First-principles data

Formula; Case; Theory; Remark; Result
Ge(100)-(2×1), with one H on each dimer atom; "etch step (*Ge)GeF3 → *GeF + GeF2(g) (GeF2 leaving; once the site has reacted with 2 HF), 1.28 nm² cell"; r2SCAN+rVV10; this method missed its lab check on barriers; "activation energy Ea 1.03 eV; max(E_later − E_earlier) over all pairs of states on the reaction pathway, desorption included 1.23 eV"
amorphous SiO2 with 4.1 F per nm²; etch step (*O)3SiF + Cl(g) → (*O)2SiClF + *O• (Cl• breaking the Si-O back bond, from the Si side), at a site where one Si atom starts bonded to F at 1.56, O at 1.61, O at 1.62, O at 1.63 Å, 1.45 nm² cell; HSE06-D3(BJ)//r2SCAN+rVV10 with a CCSD(T) cluster correction; "this method missed its lab check on barriers; one patch of a glass that a learned potential made; one site of one small amorphous model; semilocal DFT tends to lower or remove radicals' barriers; the surface is metastable, as it has a lower form"; "intrinsic activation energy (relative to the adsorbed reactant) 1.60 eV; reverse activation energy from an intermediate 0.57 eV; overall activation energy, taken as the largest climb from any state to a later one 1.60 eV"
(2×1)-reconstructed Si(100) carrying one H on every dimer atom; "etch step (*Si)SiCl3 + Cl(g) → *Si• + SiCl4(g) (Cl• breaking the last Si-Si back bond; once the site has reacted with 2 HCl), 1.18 nm² cell"; HSE06-D3(BJ)//r2SCAN+rVV10; "this method missed its lab check on barriers; a barrierless path may exist; its electronic state is in doubt; semilocal DFT tends to lower or remove radicals' barriers; the path was followed in a higher electronic state"; "intrinsic activation energy (relative to the adsorbed reactant) 0.48 eV; reverse activation barrier relative to the adsorbed products 2.74 eV"
NH2/NH-terminated β-Si3N4(0001) (6.0 and 6.0 nm⁻², respectively); reaction N-H* + AlH3(NMe3) → N-AlH2(NMe3)* + H2 (first ligand exchange), 1.50 nm² cell; HSE06-D3(BJ)//r2SCAN+rVV10 with a CCSD(T) cluster correction; r2SCAN+rVV10 missed its lab check on barriers; "Ea (from the adsorbed state) 1.26 eV; saddle-point energy relative to the reactant asymptote 0.40 eV; activation barrier for the reverse reaction, starting from the adsorbed products 1.65 eV"
clean InP(001)-2×4 with mixed dimers; "reaction GeH4(g) → GeH3* + H* (dissociative adsorption; GeH3 goes to the In atom and H to the P atom) at the two atoms of one dimer (bare In and bare P), 2.77 nm² cell"; HSE06-D3(BJ)//r2SCAN+rVV10; r2SCAN+rVV10 missed its lab check on barriers; "Ea (from the adsorbed state) 1.06 eV; saddle-point energy relative to the reactant asymptote 0.64 eV; activation barrier for the reverse reaction 1.62 eV; effective barrier (largest climb from any state to a later one along the reaction path) 1.06 eV"